DFT results

La2Li2K3CsCl12 (space group P-4m2, no. 115) | DFT-PBE (remark: doubtful) | hole mass (harmonic mean over directions) 2.019 m_e
Al8Cu4Lu (space group Immm, no. 71), neutral Lu antisite on the Cu site, 26-atom cell | DFT-PBE | mean outward shift of the defect site's first shell of neighbours 0.119 Å | largest shift of a host atom 0.172 Å
TiN (space group I4/mmm, no. 139), C atom occupying a N lattice site, under +0.75% of biaxial strain in the (001) plane, 1 in 16 | DFT-r2SCAN | substitution energy 1.60 eV
C14 Fe2Ta, Zn atom occupying a Fe lattice site (site 2 of 2), 4.17% Zn | DFT-PBEsol (remark: doubtful) | lattice constant a 4.710 Å | lattice constant c 7.772 Å | mean distance from the doped site to its 6 nearest neighbours 2.430 Å | change in volume per atom 1.028 %